At the r²SCAN+rVV10 level, PdCo4 [I4/m] shows a formation energy of 0.06 eV per atom. At the PBEsol+DMFT at 600 K level, MnVO3 [Pnma] shows a magnetic-ion share of the DOS at whichever edge of that gap has the smaller share of 81 %. At the r²SCAN+rVV10 level, SnSr2Ge [Amm2] shows a K0 of 41 GPa. According to r²SCAN, half-Heusler CoZrAs has a relative energy of the ZrBeSi-type structure of 133 meV/atom. At the r²SCAN level, WIn3N5 [P2_1] shows a formation energy of -0.13 eV per atom. According to the learned potential PET-MAD, at its own relaxed structure and not DFT's, W2Al2O9 [R-3c] has a MLIP-relaxed volume of 10.01 Å3/atom, a MLIP formation energy (MLIP-relaxed structures) of -2.646 eV per atom and a ML-potential decomposition energy (negative if stable, all structures relaxed with the same potential) of 46 meV/atom. According to r²SCAN, CrMn3O6 [Ia-3] has a magnetization allowing for noncollinear spins of 0.00 T and a stabilization energy of the lowest collinear or noncollinear state relative to the ferromagnet of 20 meV per magnetic atom. According to r²SCAN, MgLu2CeN4 [Cmmm] has a net spin moment of 0.00 μB/atom. According to r²SCAN, Sr5CoP4 [C2/m] has a formation energy of -1.08 eV per atom. At the r²SCAN level, the (113) surface plane of PtRh3Mn4 [P4/mmm] shows an E_surf of 2.14 J/m^2. At the r²SCAN level, MnTi2 [I4/mmm] shows a net spin moment of 0.38 μB/atom. At the r²SCAN+rVV10 level, Zr3O5(O2) [P21/c] shows an atomic volume of 10.8 Å3/atom.